First-principles data

| crystal | space group | case | theory | remark | result |
|---|---|---|---|---|---|
| Sn | Fm-3m | - | GGA-PBEsol | - | density of states within about 0.2 eV of the Fermi level 0.528 states/eV per atom; mean Fermi velocity 15.11 10⁵ m/s |
| Nb₂WMoS₈ | Pmm2 | - | r2SCAN+rVV10 | - | density of states within about 0.4 eV of the Fermi level 0.367 states/eV per atom |
| magnesium tin nitride(11-20) surface | P3m1 | 3.4 Å film | LAK | - | electron affinity 4.17 eV |
| Al₄P₃As | Cm | - | PET-MAD-S 1.6 (machine-learned potential) | - | energy of formation -0.70 eV per atom |
| t-zirconium oxide | - | neutral vacancy on the zirconium sublattice (VZr), 24-atom cell, O-rich | GGA-PBEsol | doubtful | defect formation energy 5.90 eV |
| HfZr₂N₃(110) surface | I4/mmm | 4.6 Å film | GGA-PBE | - | work function 2.57 eV |
| Hf₈Zr₄AlGa₃ | Fmm2 | - | DFT-LDA | doubtful: the cell and its end members may not have kept one structure | energy of mixing from Hf2ZrAl and Hf2ZrGa in the Pmm2 structure 0.151 meV/atom |
| VNbO₄ | Pmn2₁ | - | DFT-LDA | - | net moment 0.26 μB per atom |